| compound | space group | theory | remark | E_form [eV per atom] | expt. |
|---|---|---|---|---|---|
| Co4AlGe | P-6m2 | GGA-PBE | - | -0.1 | - |
| YPS4 | I-4 | LDA | - | -1.0 | - |
| GeO2 | C2 | GGA-PBE | - | -1.6 | GeO2 (phase not stated): formation enthalpy -551 kJ/mol (298 K) |
| YSi2TaO8 | I-4m2 | SevenNet-0 (machine-learned potential) | - | -3.0 | - |
| B32 NaTl | - | GGA-PBEsol | - | -0.1 | formation enthalpy -0.1714 eV/atom (298 K) |
| AgNa3O2 | R-3m | MACE-MPA-0 (machine-learned potential) | - | -0.9 | - |
| Zr3Ti3C2N4 | Cm | GGA-PBEsol | - | -1.6 | - |
| TiP | P63/mmc | GGA-PBEsol | - | -1.3 | formation enthalpy -283 kJ/mol (hexagonal, 298 K) |
| half-Heusler NbFeBi | F-43m | GGA-PBEsol | - | 0.0 | - |
| SnSSe | Pc | LDA | doubtful: it includes the strain energy of another functional's geometry | -0.3 | - |
| WMoIrPt | Pmm2 | LAK | doubtful: it includes the strain energy of another functional's geometry | -0.3 | - |
| HgPbSe2 | P3m1 | GGA-PBE | - | -0.4 | - |
| HfZr2SiO8 | C222 | SevenNet-0 (machine-learned potential) | - | -3.1 | - |
| As2SiWO8 | Pm | GGA-PBE | doubtful: it includes the strain energy of another functional's geometry | -1.7 | - |
| Li2HOCl | Pnma | PBE+D3(BJ) | - | -1.7 | - |
| Ga2AlBi3 | P63mc | PET-OMat-S (machine-learned potential) | - | 0.1 | - |
| Co8GeN | P-42m | GGA-PBEsol | - | 0.3 | - |
| wurtzite Si0.5Ge0.5 | P63mc | rVV10 | doubtful: it includes the strain energy of another functional's geometry | 0.1 | - |
| Ta2NbP3 | Ima2 | r2SCAN+rVV10 | doubtful: it includes the strain energy of another functional's geometry | -0.5 | - |
| Ba3Zr2Te7 | I4/mmm | SevenNet-l3i5 (machine-learned potential) | - | -1.2 | - |
| In3P2As | P3m1 | PBE+D3 | - | -0.3 | - |
| AgWP2Se6 | C2 | rev-vdW-DF2 | - | 0.0 | - |
| Ca2LaSiP | P4mm | LAK | - | -0.5 | - |
| Dy6Co2Ga | Immm | GGA-PBE | - | -0.3 | - |